Within r²SCAN, Ta4SnC2As (P-6m2, #187) (+2.4% biaxial (0001) strain at constant perpendicular cell length) is found to have a density of states N(E) averaged over approximately E_F ± 0.2 eV of 0.349 states/eV per atom, a total energy per atom referenced to zero strain of 21.69 meV/atom and a half-trace of the in-plane stress tensor (compression negative) of 9.311 GPa.
Within PBEsol, Fe4IrCoGe2 (P-4m2, #115) is found to have a cell volume per atom of 11.8 Å³/atom.